Calculated properties

| Formula | Space group | System | Method | Result |
|---|---|---|---|---|
| Co4Cr2O9 | P-3c1, trigonal | - | r2SCAN | magnetic moment 0.00 μ_B/atom |
| Rb2Na2Sn2Sb2BrCl | R3m, rhombohedral | temperature: 600, bands: hse06, carriers: electrons, doping: 19 | strained cells' stresses (r²SCAN) | longitudinal elastic modulus (AMSET input) 39 GPa |
| K2Ge2TaNbO10 | P-1, triclinic | - | r2SCAN | volume 13.5 Å³/atom |
| YTe2 | Immm, orthorhombic | spin-orbit: if heavy | Eliashberg theory (on r²SCAN's linear response, with PBEsol's spin-orbit correction) | intrinsic coherence length ξ_0 (r²SCAN, SOC-corrected where applicable) 5590 nm; λ × mean-squared phonon energy from r2SCAN (SOC correction included, if any) 59 meV² |
| Ga2Se5 | P21212, orthorhombic | - | r²SCAN+rVV10 | volumetric mass density 4.97 g/cm³; E_hull (compound itself excluded from the hull) 19 meV per atom; E_coh 3.27 eV atom⁻¹ |
| Ca4Sc2Pb2CO | P4/mmm | (103) surface | r2SCAN | surface energy σ 1.12 J m⁻² |
| CoAlO3 | R3c, rhombohedral | - | r2SCAN | volume 8.5 Å³/atom |
| Na4Li8Sn3Sb | Pm-3m, cubic | - | r²SCAN, for the best-conducting or the mean polarisation | lowest plasmon energy ħω_p (highest-conductivity or averaged polarization) 1.81 eV |